formula	symmetry	method	E<sub>form</sub> [eV atom⁻¹]	experiment
KMgCrF<sub>6</sub>	P-31c	r2SCAN+U	-3.35	-
Y2Ga2Sn	P4/mbm	r2SCAN	-0.76	-
Y<sub>6</sub>IrAg<sub>5</sub>	Cmmm	r2SCAN	-0.43	-
SrCaAu<sub>2</sub>Ge<sub>2</sub>	P-3m1	r2SCAN	-0.73	-
MgTe	R-3m	r2SCAN+rVV10	-0.94	MgTe (phase not stated): formation enthalpy -50 kcal/mol (298 K)
Ta<sub>4</sub>Ir<sub>5</sub>Zn	P4/mmm	r2SCAN	-0.59	-
Sc<sub>3</sub>IrZn<sub>8</sub>	R3m	r2SCAN	-0.41	-
ZrRuAl<sub>2</sub>	P4/mmm	r2SCAN	-0.63	-